According to DFT (r2SCAN), a neutral Zr vacancy in Zr(SO4)2 (Pnma) has a net magnetic moment of the vacancy supercell relative to the pristine supercell of 0.00 μ_B. According to DFT (r2SCAN), a neutral Pd vacancy in LaPdSn (P63/mmc) has a net magnetic moment of the vacancy supercell relative to the pristine supercell of -2.26 μ_B. At the DFT (r2SCAN) level, a neutral Ca-site vacancy in Ca<sub>3</sub>Cd<sub>8</sub>Pt<sub>4</sub> (Fm-3m, No. 225) shows a net magnetic moment of the vacancy supercell relative to the pristine supercell of 0.00 μ_B. According to r2SCAN+U, a neutral vanadium-site vacancy in Mg<sub>6</sub>O<sub>8</sub>V (Fm-3m, No. 225) has a net magnetic moment of the vacancy supercell relative to the pristine supercell of -5 μ_B. At the r2SCAN+rVV10 level, a neutral As-site vacancy in As<sub>2</sub>Pb<sub>2</sub>Te<sub>5</sub> (P-3m1, No. 164) shows a net magnetic moment of the vacancy supercell relative to the pristine supercell of 0.00 μ_B. According to DFT (r2SCAN), a neutral N vacancy in Hf4ZrN5 (I4/m) has a net magnetic moment of the vacancy supercell relative to the pristine supercell of 0.00 μ_B. According to DFT (r2SCAN), a neutral N-site vacancy in HfN<sub>2</sub>Zr<sub>3</sub> (P-3m1, No. 164) has a net magnetic moment of the vacancy supercell relative to the pristine supercell of -1.67 μ_B. At the DFT (r2SCAN) level, a neutral O-site vacancy in hercynite (Al<sub>2</sub>FeO<sub>4</sub>) shows a net magnetic moment of the vacancy supercell relative to the pristine supercell of 0.00 μ_B. According to r2SCAN+rVV10, a neutral Hg-site vacancy in Ag<sub>3</sub>Hg<sub>2</sub>In<sub>3</sub>Te<sub>8</sub> (P-4, No. 81) has a net magnetic moment of the vacancy supercell relative to the pristine supercell of 0.00 μ_B. At the DFT (r2SCAN) level, a neutral Zn-site vacancy in S<sub>4</sub>Y<sub>2</sub>Zn (Pnma, No. 62) shows a net magnetic moment of the vacancy supercell relative to the pristine supercell of 0.00 μ_B. At the DFT (r2SCAN) level, a neutral Cu vacancy in Y4CuTe3 (Cmcm) shows a net magnetic moment of the vacancy supercell relative to the pristine supercell of 1.82 μ_B. At the DFT (r2SCAN) level, a neutral O-site vacancy in Er<sub>2</sub>HfO<sub>12</sub>Rh<sub>2</sub>Th<sub>2</sub> (C2/m, No. 12) (remark: 4f moments left out) shows a net magnetic moment of the vacancy supercell relative to the pristine supercell of 0.00 μ_B.